First-principles data

gaseous HfCl(OEt), name: chloro(ethoxo)hafnium
functional: binary-encounter-Bethe (BEB) theory on Hartree-Fock orbitals with an ωB97M-V threshold
remark: not checked against measurements; Hartree-Fock's electronic state may differ from DFT's; the spin-orbit correction may lower a closed shell slightly too much
total electron-impact ionization cross section at 8 eV: 0.230 Å²
total electron-impact ionization cross section at 10 eV: 1.02 Å²
total electron-impact ionization cross section at 12 eV: 1.69 Å²
total electron-impact ionization cross section at 15 eV: 3.31 Å²
total electron-impact ionization cross section at 20 eV: 6.46 Å²
total electron-impact ionization cross section at 30 eV: 10.7 Å²

zinc-blende AlAs [F-43m], interstitial H, charge +1
functional: hybrid DFT (HSE06)
remark: rough, as an atom is too loosely held to be harmonic
radial force constant of the shortest H–As pair: 13.5 eV/Å²
radial force constant of the shortest H–Al pair: 1.2 eV/Å²
H–Al stretching force constant for the 2nd to 3rd nearest Al atoms: 0.1 eV/Å²
H–Al stretching force constant for the 4th nearest Al atom: 0.0 eV/Å²
H–As stretching force constant for the 2nd nearest As atom: 0.5 eV/Å²
H–As bond-stretching force constant k (3rd–4th closest As atoms): 0.5 eV/Å²

gaseous Cu(hfac)2(NH2Me), hfac: hexafluoroacetylacetonato
functional: ωB97M-V//PBE0-D3(BJ)
ground-state spin multiplicity, M = 2S + 1: 2

rhodium aluminide [Pm-3m, no. 221]
functional: RPBE on rescaled r²SCAN geometries
remark: not checked against measurements
area-normalized bulk ballistic conductance G_bal/A along [1-21] at 300 K: 0.434 ×10¹⁵ S/m²